DFT results

At the SevenNet-0 (machine-learned potential) level, CuInAl$_3$GaSe$_8$ (#160) (remark: without LO-TO splitting) shows a highest optical phonon frequency at Γ of 321 cm-1.

According to PET-MAD-S 1.6+D3(BJ) (machine-learned potential), ordered Ga$_{0.5}$Al$_{0.5}$As$_{0.5}$Sb$_{0.5}$ (#26) (-0.5% biaxial strain in the (100) plane) (remark: without LO-TO splitting) has a highest optical phonon frequency at Γ of 366 cm-1.

At the HSE06 level, Ni$_2$CuAl$_3$ (#65) (at 20 GPa) (remark: without LO-TO splitting) shows a highest optical phonon frequency at Γ of 403 cm-1.

According to HSE06, ScHfAl$_4$ (#216) (remark: without LO-TO splitting) has a highest optical phonon frequency at Γ of 486 cm-1.

At the r²SCAN level, LaInSe$_2$ (#11) (remark: without LO-TO splitting) shows a highest optical phonon frequency at Γ of 193 cm-1.

At the r²SCAN+D3(BJ) level, As$_4$S$_3$O (#1) (+1.5% biaxial strain in the (001) plane) (remark: without LO-TO splitting) shows a highest optical phonon frequency at Γ of 520 cm-1.

According to MACE-MPA-0 (machine-learned potential), Sc$_4$PdNi$_2$Cu (#166) (+1% biaxial strain in the (10-10) plane) (remark: without LO-TO splitting) has a highest optical phonon frequency at Γ of 207 cm-1.

At the MACE-MPA-0 (machine-learned potential) level, CuAu2AsTe4 (I-42m) (remark: without LO-TO splitting) shows a highest optical phonon frequency at Γ of 150 cm-1.

At the WC level, KHI$_2$ (#166) (remark: without LO-TO splitting) shows a highest optical phonon frequency at Γ of 888 cm-1.

At the PET-OMAD-S (machine-learned potential) level, Hg$_3$STe$_2$ (#44) (remark: without LO-TO splitting) shows a highest optical phonon frequency at Γ of 245 cm-1.

According to N12, Rb2LiGaF6 (Fm-3m) (remark: without LO-TO splitting) has a highest optical phonon frequency at Γ of 508 cm-1.

According to GGA-PBEsol, Ir2SbAsSe2 (P21) (-1.5% uniaxial strain along [001]) (remark: without LO-TO splitting) has a highest optical phonon frequency at Γ of 266 cm-1.

At the GGA-PBEsol level, Si2N2O (Cmc21) (+4.5% biaxial strain in the (001) plane) (remark: without LO-TO splitting) shows a highest optical phonon frequency at Γ of 956 cm-1.

At the r²SCAN level, ordered K$_{0.5}$Rb$_{1.5}$PdH$_2$ (#38) (-2.4% uniaxial strain along [010], other dimensions held) (remark: without LO-TO splitting) shows a highest optical phonon frequency at Γ of 1681 cm-1.

According to GGA-PBEsol, SrAu$_5$ (#216) (remark: without LO-TO splitting) has a highest optical phonon frequency at Γ of 210 cm-1.

At the GGA-PBEsol level, CaNbP (#129) (remark: without LO-TO splitting) shows a highest optical phonon frequency at Γ of 319 cm-1.